amorphous Ga-Zn oxide (Ga:Zn = 1:1), Ga atom (neighbours O at 1.87, 1.91, 1.93, 2.06 and 2.11 Å; nearest metal Zn at 2.91 Å; 2.4 Å from the defect) at an O vacancy holding one H (charge 0; as H on metal; the missing O was bonded to 2 Ga and 2 Zn; nearest metals Zn at 1.9 Å, Zn at 2.0 Å, Ga at 2.4 Å, Ga at 2.4 Å and Zn at 3.1 Å)
functional: HSE06 on r2SCAN geometries
remark: not checked against measurements; a learned potential made the glass; this method's Ga and In couplings were 30 to 70% too small in two measured radicals; the isotropic part lacks core polarization; this form is never the stable one in HSE06
⁶⁹Ga isotropic hyperfine coupling constant: 52.0 MHz
principal hyperfine parameter A_ii(⁶⁹Ga), smallest by absolute value: 47.3 MHz
intermediate-magnitude principal value of the ⁶⁹Ga hyperfine tensor: 48.2 MHz
largest-magnitude principal value of the ⁶⁹Ga hyperfine tensor: 60.6 MHz

Mo(110) surface with a 1/2 ML (2×1) oxygen overlayer in threefold sites, C atom (in C6H13S; bonded to 2 H and 2 C; C-C 1.52 Å; one of 3 alike) of reacted HexSH (split into C6H13S (on Mo) and H (on Mo)), coverage = 0.89/nm2
functional: r2SCAN ΔSCF on r2SCAN+rVV10 geometries
remark: its lab check passed, but had no case like this; other products may be lower
Fermi-referenced C 1s XPS binding energy calibrated to a single measured peak: 284.31 eV

AlN(0001) fully covered by NH2 and NH3 in a 3:1 ratio, one per top Al site, reaction N-H* + MoO2Cl2 → N-MoOCl2(OH)*, 1.00 nm² supercell, gas pressure 10 Pa
functional: transition-state theory on optB88-vdW//r2SCAN+rVV10
remark: r2SCAN+rVV10 missed its lab check on sticking probabilities; a higher saddle may lie on the way; includes a surface proton's move; other bonds change too; the polar slab has an unscreened field; with estimated vibrations
log10(k/s⁻¹) from the adsorbed state at 250 °C: 9.8

gas-phase ion-pair formation e⁻ + AlMe(tBu) → Al(tBu)⁺ + CH3⁻ + e⁻
functional: B2GP-PLYP-D3(BJ)//ωB97X-D3(BJ)
remark: not checked against measurements
thermodynamic threshold energy at 0 K: 8.84 eV

gaseous MoH2Cl, name: chlorodihydridomolybdenum
functional: ωB97M-V//ωB97X-D3(BJ)
ground-state 2S + 1 value: 4

V_O defect in the interface region of a-HfO2 on a-InGa3Zn2O8, 5.5 Å into the amorphous HfO2 from interface 2, total charge +2, reaction: H in the O vacancy + H on a nearby anion → the vacancy + H2
functional: HISS
remark: one path at one site in one model; not checked against measurements
forward barrier height: 1.92 eV
activation energy of the reverse reaction: 0.09 eV
ΔE = E_final − E_initial: 1.83 eV

amorphous oxide with a metal composition of In:Ga:Zn = 1:1:2, Zn atom (bonded to 4 O; 2.57 Å from the defect) at interstitial H (charge +1; as a hydroxyl; nearest metals Ga at 2.5 Å, Zn at 2.6 Å, Zn at 2.6 Å, Ga at 2.7 Å and In at 2.7 Å)
functional: LAK on r2SCAN geometries
remark: such values missed their lab check; a learned potential made the glass; the sign means little, as η is near 1
⁶⁷Zn C_Q: 12.7 MHz

amorphous form of InGaZnO4, O atom (bonded to 2 In and 1 Ga; 2.82 Å from the defect) at an O vacancy holding one H (charge +1; as H on metal; the missing O was bonded to 2 Ga and 1 Zn; nearest metals Ga at 1.8 Å, Zn at 1.8 Å, Ga at 2.9 Å, Zn at 3.8 Å and Ga at 3.9 Å)
functional: r2SCAN
remark: not checked against measurements; a learned potential made the glass; without the cell's charged background, about 0.2 eV higher per unit of positive charge; with the core hole its sign may differ
initial-state oxygen 1s core-electron binding energy minus its mean value in the film without defects: 0.00 eV
O 1s binding energy shift in the initial-state approximation, relative to the same atom without the defect: 0.12 eV

gas-phase reaction HfEt4 → HfEt3 + Et
functional: ωB97M-V//PBE0-D3(BJ)
remark: not checked against measurements
ΔH_diss(298 K) of the bond: 320.5 kJ mol⁻¹
ΔG_rxn at 298 K and 1 bar: 267 kJ mol⁻¹
ΔG_rxn at 500 K and 1 bar: 229 kJ mol⁻¹
ΔG_rxn at 700 K and 1 bar: 192 kJ mol⁻¹

β-Si3N4(0001) (NH2: 6.0 nm⁻², NH: 6.0 nm⁻²), etch step (*N)2(*NH)SiF + H2O(g) → (*N)2SiF(OH)···*NH2 (H2O adding across the Si-N back bond (to *NH); biaxially strained by +2%), cell area 1.56 nm²
functional: r2SCAN+rVV10
Si-O distance at the transition state (a bond that the reaction forms): 1.91 Å
N-H distance at the transition state (a bond that the reaction forms): 1.31 Å
scissile O–H bond length in the transition structure: 1.16 Å
transition-state imaginary frequency ν‡ (lower limit): 977 cm-1

amorphous MgAl2O4, reaction Mg-O + H2O → Mg-OH + H-O of one molecule with one Mg-O bond, at one 2.14 Å bond picked for a low product, with the attacked Mg bonded to 5 O, and the leaving O to 2 Al and 2 Mg at angles of 106°, 116° and 130° to the bond
functional: r2SCAN+rVV10
remark: barely checked against measurements; a learned potential made the glass; other bonds change too; probably about 0.2 eV too low, to judge by coupled cluster on molecules; the search is unsure in glasses with a metal; includes a lasting rearrangement of the glass
barrier height ΔE‡ relative to the infinitely separated molecule and glass: 0.03 eV

SiI4 on H-terminated Si0.5Ge0.5(100)-(2×1), with one H per dimer atom, non-dissociative adsorption, θ = 0.82 nm⁻²
functional: HSE06-D3//r2SCAN+rVV10
remark: not checked against measurements; one random arrangement of the alloy
adsorption energy (negative if bound): -0.80 eV